Simulation summary

crystal	system	method	remark	result
gas-phase ion-pair dissociation e⁻ + WOCl3 → WOCl2⁺ + Cl⁻ + e⁻	-	CCSD(T)//ωB97X-D3(BJ)	not checked against measurements; some of this molecule's thresholds have a large triples correction	thermodynamic threshold energy at 0 K 8.88 eV
gaseous VCl3(NCO)⁻	triplet, anion of: trichloro(isocyanato)vanadium	ωB97X-D3(BJ)	-	V–Cl interatomic distance (central atom to ligand) 2.235 Å; V–N distance 1.928 Å; Cl–V–Cl interatomic angle 110 deg; angle Cl-V-N 109 deg
layered perovskite Sr3Ti2O7 (Ruddlesden-Popper type) with Pb occupying 2 of the Sr sites in every 2 formula units	lowest arrangement found, stress-free, space group P-1	r2SCAN+rVV10	not checked against measurements	mean Sr–X distance (X = bonded atom) 2.703 Å; smallest nearest-neighbor distance around Sr 2.530 Å; effective CN of Sr atoms 10.0; largest strontium shift from the ideal position 0.05 Å; mean Pb–X distance (X = bonded atom) 2.546 Å; smallest nearest-neighbor distance around Pb 2.358 Å
hydroxylated MgO(111) with 13.1 bridging OH groups nm⁻²	reaction O-H* + MoO2Cl2 → O-MoO2Cl* + HCl (first ligand exchange), 0.91 nm² cell	transition-state theory on HSE06-D3(BJ)//r2SCAN+rVV10	r2SCAN+rVV10 missed its lab check on barriers	log10[k(100 °C)/s⁻¹], starting from the adsorbed state 10.5; log10[k(200 °C)/s⁻¹], starting from the adsorbed state 11.0; log10[k(300 °C)/s⁻¹], starting from the adsorbed state 11.2; log10[k(400 °C)/s⁻¹], starting from the adsorbed state 11.4